Calculated properties

With PBEsol, we obtain for tetragonal CuAlSn$_2$P$_4$ (space group #82) an atomic volume of 21.8 A^3/atom.